| crystal | space group | case | method | remark | typical Ca–Ca nearest-neighbor distance [Å] | typical distance d(Ca–Al) to the closest Al atom [Å] | typical Al–Al nearest-neighbor distance [Å] |
|---|---|---|---|---|---|---|---|
| CaAl4 | #139 | randomly distributed Al vacancies, 6.0 defects per 100 lattice sites, i.e. 8% of the Al sublattice | PBEsol | the lattice partly rebuilt itself on relaxing; a cell changed shape, which a film might not allow | 4.16 | 3.15 | 2.62 |